| formula | system | functional | remark | initial-state Zn 1s core-level binding energy shift relative to the Zn average in the defect-free film [eV] | Zn 1s binding energy shift in the initial-state approximation, relative to the same atom without the defect [eV] |
|---|---|---|---|---|---|
| amorphous In-Ga-Zn oxide (In:Ga:Zn = 1:1:4) | Zn atom (bonded to 4 O; 2.85 Å from the defect) at an O vacancy holding one H (charge -1; as H on metal; the missing O was bonded to 1 In and 2 Zn; nearest metals Zn at 1.9 Å, Zn at 1.9 Å, In at 2.5 Å, Zn at 3.0 Å and Ga at 3.1 Å) | DFT-r2SCAN | not checked against measurements; a learned potential made the glass; metals trap two of the electrons, and in HSE06 such forms are almost never as stable as charge +1; includes a lasting rearrangement of the glass; without the cell's charged background, about 0.2 eV higher per unit of positive charge; with the core hole its sign may differ | -0.05 | -0.01 |
| amorphous In-Ga-Zn oxide (In:Ga:Zn = 3:2:1) | Zn atom (bonded to 5 O; 2.77 Å from the defect) at an O vacancy holding one H (charge -1; as H on metal; the missing O was bonded to 3 In and 1 Ga; nearest metals Ga at 1.6 Å, In at 1.7 Å, In at 2.3 Å, In at 2.5 Å and Ga at 3.7 Å) | DFT-r2SCAN | not checked against measurements; a learned potential made the glass; it may ionize in a larger cell; metals trap two of the electrons, and in HSE06 such forms are almost never as stable as charge +1; without the cell's charged background, about 0.2 eV higher per unit of positive charge; with the core hole its sign may differ | -0.07 | 0.03 |